Computed values

VTi$_{3}$Si$_{4}$ in #47 was studied in r²SCAN, where its density of states within about 0.2 eV of the Fermi level equals 0.586 states/eV per atom.
Co$_{2}$IrTi in #123 (under biaxial strain of +1% in the (110) plane) was studied in optB88-vdW, where its density of states within about 0.2 eV of the Fermi level equals 1.144 states/eV per atom and its mean Fermi velocity equals 2.937 10⁵ m/s.